First-principles data

formula; system; theory; remark; result
amorphous InGaZnO4 cooled from the melt at 270 K/ps; "Zn atom (bonded to 4 O; to 5 O without the defect; 3.91 Å from the defect) at an O vacancy (charge 0; the missing O was bonded to 2 In and 1 Ga; nearest metals Ga at 1.6 Å, In at 1.7 Å, In at 2.5 Å, In at 3.5 Å and In at 3.5 Å)"; r²SCAN; "such values missed their lab check; a learned potential made the glass"; "C_Q(⁶⁷Zn) 27.4 MHz; η_Q 0.40"
In-Zn-O in the amorphous phase (In:Zn at. ratio 1:1); "Zn atom (neighbours O at 1.89, 1.93 and 1.99 Å; H at 1.66 Å; nearest metal Zn at 2.95 Å; 1.66 Å from the defect) at interstitial H (charge -1; as H on metal; nearest metals Zn at 1.7 Å, In at 1.9 Å, Zn at 2.5 Å, Zn at 3.2 Å and In at 3.3 Å)"; HSE06 on r2SCAN geometries; "such values missed their lab check; a learned potential made the glass; usually not the lowest form at this charge"; "C_Q(⁶⁷Zn) 20.8 MHz; η_Q 0.47"
In-Zn-O in the amorphous phase (In:Zn at. ratio 1:2); "Zn atom (bonded to 4 O; 2.49 Å from the defect) at an O vacancy holding two H (charge 0; as two H on metals; the missing O was bonded to 2 In and 2 Zn; nearest metals Zn at 1.9 Å, In at 2.1 Å, In at 2.2 Å, Zn at 3.0 Å and Zn at 3.3 Å)"; HSE06 on r2SCAN geometries; "such values missed their lab check; a learned potential made the glass"; C_Q(⁶⁷Zn) -22.9 MHz
Ga-Zn-O in the amorphous phase (Ga:Zn at. ratio 1:5); "Zn atom (bonded to 4 O and 1 H; to 4 O without the defect; 2.01 Å from the defect) at interstitial H (charge -1; as H on metal; nearest metals Zn at 1.7 Å, Zn at 2.0 Å, Zn at 2.2 Å, Zn at 3.0 Å and Ga at 3.2 Å)"; LAK on r2SCAN geometries; "such values missed their lab check; a learned potential made the glass; usually not the lowest form at this charge"; C_Q(⁶⁷Zn) -25.7 MHz
amorphous 2:2:1 indium-gallium-zinc oxide; Zn atom (bonded to 4 O at 1.92 to 2.01 Å), quenched structure 7, no defects; r²SCAN; "such values missed their lab check; a learned potential made the glass; the sign means little, as η is near 1"; "C_Q(⁶⁷Zn) -19.8 MHz; η_Q 0.94"
amorphous In-Ga-Zn oxide (In:Ga:Zn = 2:1:1); Zn atom (bonded to 4 O at 1.88 to 2.24 Å), defect-free, quenched sample 6; r2SCAN with semicore states; "such values missed their lab check; a learned potential made the glass"; C_Q(⁶⁷Zn) 36.6 MHz
In-Zn-O in the amorphous phase (In:Zn at. ratio 1:5); "Zn atom (bonded to 4 O; 3.21 Å from the defect) at an O vacancy (charge +2; the missing O was bonded to 4 Zn; nearest metals Zn at 1.7 Å, Zn at 2.1 Å, Zn at 2.9 Å, Zn at 2.9 Å and Zn at 3.0 Å)"; LAK on r2SCAN geometries; "such values missed their lab check; a learned potential made the glass"; C_Q(⁶⁷Zn) 21.0 MHz
In-Zn-O in the amorphous phase (In:Zn at. ratio 1:3); Zn atom (bonded to 5 O at 2.00 to 2.16 Å), quenched structure 2, no defects; LAK on r2SCAN geometries; "such values missed their lab check; a learned potential made the glass"; C_Q(⁶⁷Zn) 19.1 MHz